Ta(NtBu)(NEt2)3 adsorbed on Ge(100)-(2×1), with one Cl on each dimer atom, coverage 0.39 per nm², intact by r2SCAN+rVV10 (remark: the gap nearly closes, so it's sensitive to the cell and method) → shortest nonbonded distance from adsorbate N to surface Cl 2.95 Å, largest change in Ta-N bond length on adsorption 0.039 Å
NH3 adsorbed on Si(111), with one Cl on each top Si atom, coverage 0.87 per nm², intact by r2SCAN+rVV10 → shortest nonbonded distance from adsorbate N to surface Cl 3.25 Å, largest change in N-H bond length on adsorption 0.001 Å